Simulation summary

gaseous RhCp(C2H4)2 by PBE0-D3(BJ) -> shortest Rh-C distance, centre to ligand 2.106 Å, maximum Rh-C distance between the central atom and its ligands 2.271 Å, intrinsic atomic orbital (IAO) charge of the central Rh atom 0.76 e, Bader partial charge on the Rh centre 0.51 e
gaseous RhMe(CO), name: carbonyl(methyl)rhodium by ωB97X-D3(BJ) -> minimum center–ligand bond length r(Rh–C) 1.783 Å, longest Rh–C distance from the central atom to a ligand 1.976 Å, C–Rh–C interatomic angle 91 degrees
gaseous Rh(MeCp)(C2H4)⁻, doublet, anion of: (ethylene)(methylcyclopentadienyl)rhodium by ωB97X-D3(BJ) -> minimum center–ligand bond length r(Rh–C) 2.068 Å, longest Rh–C distance from the central atom to a ligand 2.325 Å, C2H4-Rh-MeCp angle 160 degrees
gaseous Rh(allyl)(CO)⁻, doublet, anion of: (allyl)(carbonyl)rhodium by ωB97X-D3(BJ) -> minimum center–ligand bond length r(Rh–C) 1.818 Å, longest Rh–C distance from the central atom to a ligand 2.253 Å, C-Rh-allyl angle 140 degrees
gaseous Rh(C5Me5)(CO)2⁻, doublet, anion of: dicarbonyl(pentamethylcyclopentadienyl)rhodium by ωB97X-D3(BJ) -> minimum center–ligand bond length r(Rh–C) 1.834 Å, longest Rh–C distance from the central atom to a ligand 2.547 Å, C–Rh–C interatomic angle 96 degrees, smallest C-Rh-C5Me5 angle 130 degrees, largest C-Rh-C5Me5 angle 135 degrees
gaseous Rh(MeCp)(chd), chd: 1,3-cyclohexadiene by PBE0-D3(BJ) -> shortest Rh-C distance, centre to ligand 2.088 Å, maximum Rh-C distance between the central atom and its ligands 2.265 Å, intrinsic atomic orbital (IAO) charge of the central Rh atom 0.69 e, Bader partial charge on the Rh centre 0.47 e
gaseous RhCp(CO)(PF3) by PBE0-D3(BJ) -> shortest Rh-C distance, centre to ligand 1.845 Å, maximum Rh-C distance between the central atom and its ligands 2.286 Å, r(Rh-P) between the central atom and the ligand 2.127 Å, intrinsic atomic orbital (IAO) charge of the central Rh atom 0.36 e, Bader partial charge on the Rh centre 0.26 e
gaseous RhCp(chd), chd: 1,3-cyclohexadiene by PBE0-D3(BJ) -> shortest Rh-C distance, centre to ligand 2.087 Å, maximum Rh-C distance between the central atom and its ligands 2.275 Å, intrinsic atomic orbital (IAO) charge of the central Rh atom 0.69 e, Bader partial charge on the Rh centre 0.47 e
gaseous RhCp(chd)⁻, doublet, rearranged, anion of: (1,3-cyclohexadiene)(cyclopentadienyl)rhodium by ωB97X-D3(BJ) (remark: the ion is at best metastable) -> minimum interatomic separation between Rh and C 2.060 Å
gaseous Rh(allyl)(CO)2, name: (allyl)dicarbonylrhodium by ωB97X-D3(BJ) -> minimum center–ligand bond length r(Rh–C) 1.895 Å, longest Rh–C distance from the central atom to a ligand 2.174 Å, C–Rh–C interatomic angle 98 degrees, C-Rh-allyl angle 131 degrees
gaseous RhCp(cod), name: (1,5-cyclooctadiene)(cyclopentadienyl)rhodium by ωB97X-D3(BJ) -> minimum center–ligand bond length r(Rh–C) 2.091 Å, longest Rh–C distance from the central atom to a ligand 2.289 Å, Cp-Rh-cod angle 179 degrees
gaseous RhCp(chd)⁺, doublet, cation of: (1,3-cyclohexadiene)(cyclopentadienyl)rhodium by ωB97X-D3(BJ) -> minimum center–ligand bond length r(Rh–C) 2.150 Å, longest Rh–C distance from the central atom to a ligand 2.223 Å, Cp-Rh-chd angle 163 degrees
gaseous RhCp(CO)(SMe2) by PBE0-D3(BJ) -> shortest Rh-C distance, centre to ligand 1.810 Å, maximum Rh-C distance between the central atom and its ligands 2.291 Å, r(Rh-S) between the central atom and the ligand 2.266 Å, intrinsic atomic orbital (IAO) charge of the central Rh atom 0.38 e, Bader partial charge on the Rh centre 0.35 e
gaseous Rh(EtCp)(cod), cod: 1,5-cyclooctadiene by PBE0-D3(BJ) -> shortest Rh-C distance, centre to ligand 2.096 Å, maximum Rh-C distance between the central atom and its ligands 2.283 Å, intrinsic atomic orbital (IAO) charge of the central Rh atom 0.72 e, Bader partial charge on the Rh centre 0.48 e
gaseous Rh(allyl)(CO)3, name: (allyl)tricarbonylrhodium by ωB97X-D3(BJ) -> minimum center–ligand bond length r(Rh–C) 1.928 Å, longest Rh–C distance from the central atom to a ligand 2.184 Å, narrowest C–Rh–C angle 96 degrees, largest angle subtended at Rh by two C atoms 107 degrees, smallest C-Rh-allyl angle 107 degrees, largest C-Rh-allyl angle 120 degrees
gaseous RhCp(OH2)⁺, doublet, cation of: aqua(cyclopentadienyl)rhodium by ωB97X-D3(BJ) -> minimum center–ligand bond length r(Rh–C) 2.134 Å, longest Rh–C distance from the central atom to a ligand 2.227 Å, r(Rh-O) 2.158 Å, Cnt–Rh–O angle (Cnt = cyclopentadienyl centroid) 143 degrees
gaseous Rh(chd)⁻, triplet, anion of: (1,3-cyclohexadiene)rhodium by ωB97X-D3(BJ) -> minimum center–ligand bond length r(Rh–C) 2.130 Å, longest Rh–C distance from the central atom to a ligand 2.175 Å
gaseous RhCp(PF3), name: (cyclopentadienyl)(trifluorophosphine)rhodium by ωB97X-D3(BJ) (remark: a ground state's spin is unsure) -> minimum center–ligand bond length r(Rh–C) 2.103 Å, longest Rh–C distance from the central atom to a ligand 2.312 Å, r(Rh-P) 2.111 Å, Cnt–Rh–P angle (Cnt = cyclopentadienyl centroid) 135 degrees
gaseous RhCp(C4H6), name: (butadiene)(cyclopentadienyl)rhodium by ωB97X-D3(BJ) -> minimum center–ligand bond length r(Rh–C) 2.090 Å, longest Rh–C distance from the central atom to a ligand 2.272 Å, C4H6-Rh-Cp angle 175 degrees
gaseous Rh(C5Me5)(CO), name: carbonyl(pentamethylcyclopentadienyl)rhodium by ωB97X-D3(BJ) (remark: a ground state's spin is unsure) -> minimum center–ligand bond length r(Rh–C) 1.847 Å, longest Rh–C distance from the central atom to a ligand 2.294 Å, C-Rh-C5Me5 angle 137 degrees
gaseous Rh(EtCp)(C2H4)2, name: (ethylcyclopentadienyl)bis(ethylene)rhodium by ωB97X-D3(BJ) -> minimum center–ligand bond length r(Rh–C) 2.103 Å, longest Rh–C distance from the central atom to a ligand 2.280 Å, C2H4-Rh-C2H4 angle 96 degrees, C2H4-Rh-EtCp angle 132 degrees
gaseous Rh(allyl)2⁻, singlet, anion of: bis(allyl)rhodium by ωB97X-D3(BJ) -> minimum center–ligand bond length r(Rh–C) 2.067 Å, longest Rh–C distance from the central atom to a ligand 2.156 Å, allyl-Rh-allyl angle 179 degrees
gaseous RhMe(CO)2⁻, doublet, anion of: dicarbonyl(methyl)rhodium by ωB97X-D3(BJ) -> minimum center–ligand bond length r(Rh–C) 1.833 Å, longest Rh–C distance from the central atom to a ligand 2.158 Å, narrowest C–Rh–C angle 98 degrees, largest angle subtended at Rh by two C atoms 162 degrees
gaseous Rh(CO)2(NO), name: dicarbonyl(nitrosyl)rhodium by ωB97X-D3(BJ) -> minimum center–ligand bond length r(Rh–C) 1.942 Å, longest Rh–C distance from the central atom to a ligand 1.954 Å, r(Rh-N) 1.766 Å, C–Rh–C interatomic angle 101 degrees, smallest ∠(C–Rh–N) 127 degrees, widest C–Rh–N angle 132 degrees